Simulation summary

When orthorhombic MgPdZnIn (Pmmm, No. 47) is calculated with r2SCAN, the interband part of Im ε(ω) at a photon energy of 3 eV is 9.4 and the interband part of Im ε(ω) at a photon energy of 5 eV is 4.8.
When orthorhombic CaMg2Ga (Cmcm, No. 63) is calculated with r2SCAN, the unsigned quadrupole coupling constant (QCC) of Mg is 1.95 MHz, the highest-frequency Mg NQR line is 0.534 MHz, the EFG Vzz (Ga) is -2.54 ×10²¹ V/m², the η of the EFG at Ga is 0.73, the unsigned quadrupole coupling constant (QCC) of Ga is 10.5 MHz and the highest-frequency Ga NQR line is 5.70 MHz.
When rhombohedral Zn3Ga2Se6 (R3, No. 146) is calculated with HSE06, the calculated smallest direct gap is 2.23 eV and the calculated Eg (with SOC) is 2.14 eV.
When Tl2YUSe4 (P2/m) is calculated with r2SCAN+rVV10, the average Bader volume of Tl is 30.9 Å3, the average Bader volume of Y is 15.5 Å3, the average Bader volume of U is 22.3 Å3 and the average Bader volume of Se is 33.7 Å3.
We ran r2SCAN on orthorhombic La2CoB10 (Pbam, No. 55) and found that its formation energy per atom is -0.62 eV/atom.
We ran r2SCAN on tetragonal CrCoIr6 (P4/mmm, No. 123) and found that its site-projected magnetic moment of Cr is -2.32 μB and its site-projected magnetic moment of Co is 2.07 μB.
We ran r2SCAN on Hf4AuGeC2 (P-6m2) and found that its rigidity modulus is 83.8 GPa, its elastic modulus is 216 GPa, its lateral contraction ratio ν is 0.29, its theoretical density is 13 g/cm3, its bulk modulus (K) is 168 GPa and its universal anisotropic index is 0.21.
When orthorhombic LaGd3O4Br4 (Amm2, No. 38) is calculated with r2SCAN+rVV10, the E_hull is 8 meV/atom, the cohesive energy of the solid is 6.11 eV/atom and the theoretical density is 6.71 g/cm3.
We ran r2SCAN on tetragonal HfVPt6 (P4/mmm, No. 123) and found that its Fermi-level DOS projected onto Hf 5d orbitals (per eV per Hf atom) is 0.11, its Fermi-level DOS projected onto V 3d orbitals (per eV per V atom) is 0.92 and its Fermi-level DOS projected onto Pt 5d orbitals (per eV per Pt atom) is 0.42.
We ran r2SCAN on Mg6IrZn (I4/mmm) and found that its Fermi-level density of states is 0.28 per eV per atom.
We ran r2SCAN on orthorhombic NaZn2(SeO3)2(OH) (Pnma, No. 62) and found that its electron effective mass for density of states calculations is 1.4 m0, its conduction band effective density of states Nc at 300 K is 4.3e+19 per cm³, its energy of the next conduction band above the lowest one is 0.03 eV, its hole effective mass is 4.6 m0, its hole density-of-states effective mass is 4.5 m0 and its Nv at 300 K is 2.4e+20 per cm³.
When tetragonal HfPd6In (P4/mmm, No. 123) is calculated with r2SCAN, the NN Hf–Pd separation is 2.79 Å, the smallest palladium–palladium separation d_min is 2.79 Å and the NN Pd–In separation is 2.82 Å.
We ran r2SCAN on MgZn2Ga2 (I4/mmm) and found that its hyperbolic spectral bandwidth Δ(ħω) is 0.16 eV and its absorptive part ε2 of the interband dielectric function averaged from 800 to 2500 nm is 15.
When CaLa3Se4 (Pm-3m) is calculated with r2SCAN+rVV10, the NN Ca–Se separation is 3.02 Å and the NN La–Se separation is 3.02 Å.
We ran r2SCAN on tetragonal La8IrPt5 (I-4, No. 82) and found that its D(EF) with spin-orbit interaction is 0.94 per eV per atom and its E_coh (SOC) is 5.53 eV/atom.
When orthorhombic Ca3MgAu2 (Immm, No. 71) is calculated with r2SCAN, the rigidity modulus is 17.3 GPa, the elastic modulus is 45.8 GPa, the lateral contraction ratio ν is 0.32, the theoretical density is 5.65 g/cm3, the bulk modulus (K) is 43.2 GPa and the universal anisotropic index is 0.98.
When MnPdAl2 (P4/mmm) is calculated with r2SCAN, the reflectance trough wavelength is 610 nm and the reflectance at the local minimum of the reflection spectrum is 37 %.
We ran r2SCAN on trigonal Ti2Co3Sn (P-3m1, No. 164) and found that its ħω_p is 1.75 eV, its Fermi velocity vF (rms) is 2.60 ×10⁵ m/s, its ρλ is 45.3 ×10⁻¹⁶ Ω m², its smallest intraband plasma frequency is 1.67 eV, its highest plasma frequency ωp in any direction is 1.88 eV and its ρλ product along the best axis is 38.4 ×10⁻¹⁶ Ω m².
When monoclinic NiMnSc2O6 (P21/c, No. 14) is calculated with r2SCAN+U, the spin splitting between the valence band edges is 0.51 eV and the opposite-spin conduction band edge above the CBM is 0.65 eV.
We ran r2SCAN on rhombohedral AgZnAl2 (R3m, No. 160) and found that its interband part of Im ε(ω) at a photon energy of 0.5 eV is 140, its interband part of Im ε(ω) at a photon energy of 0.75 eV is 126, its interband part of Im ε(ω) at a photon energy of 1 eV is 97, its interband part of Im ε(ω) at a photon energy of 1.25 eV is 80, its interband part of Im ε(ω) at a photon energy of 1.5 eV is 54 and its interband part of Im ε(ω) at a photon energy of 2 eV is 27.
When orthorhombic RbLuFeO3 (Cmcm, No. 63) is calculated with HSE06, the largest sphere-integrated Fe moment magnitude is 3.21 μB.
We ran r2SCAN on triclinic BaSbF7 (P-1, No. 2) and found that its occupation n_2p per F atom is 5.6 and its mean energy of the filled fluorine 2p states measured from the valence band edge is -2.92 eV.
When monoclinic CsGdFeO3 (P21/m, No. 11) is calculated with r2SCAN+U, the magnetic moment is 0.00 μB/atom.
When trigonal RbYHgBr6 (P-31c, No. 163) is calculated with r2SCAN+rVV10, the mean Bader effective charge QB of Rb is 0.86 e, the mean Bader effective charge QB of Y is 2.10 e, the mean Bader effective charge QB of Hg is 0.80 e and the mean Bader effective charge QB of Br is -0.63 e.
When orthorhombic Ir2SnSb (Pmc21, No. 26) is calculated with r2SCAN, the absorption cross section per particle volume (C_abs/V) for a small sphere immersed in water, 400 to 700 nm is 13 μm²/μm³ and the absorption cross section per particle volume (C_abs/V) for a small sphere immersed in water, 700 to 1350 nm is 3.9 μm²/μm³.
We ran r2SCAN+rVV10 on tetragonal BaSnAs (P4/nmm, No. 129) and found that its formation energy per atom is -0.90 eV/atom.
When MnPtSi (P-6m2) is calculated with r2SCAN, the average Bader volume of Mn is 10.6 Å3, the average Bader volume of Pt is 20.9 Å3 and the average Bader volume of Si is 12.2 Å3.
We ran r2SCAN on Cs2NaInH6 (Fm-3m) and found that its highest-frequency H NQR line is 0.021 MHz.
When orthorhombic Cu3CoO6 (Cmmm, No. 65) is calculated with r2SCAN+U, the Fermi-level density of states is 0.21 per eV per atom.
When monoclinic Pd8GeBi2 (C2/m, No. 12) is calculated with r2SCAN, the unsigned quadrupole coupling constant (QCC) of Bi is 95.4 MHz and the highest-frequency Bi NQR line is 14.7 MHz.
We ran r2SCAN on rhombohedral Zr2Mn3Ir (R-3m, No. 166) and found that its magnetization is 0.29 T and its spin polarization of the density of states at the Fermi level is 15 %.
We ran r2SCAN+rVV10 on trigonal Cs2Gd2Se3S (P3m1, No. 156) and found that its ab-plane effective electron mass is 0.55 m0 and its electron m* (∥ c) is 0.62 m0.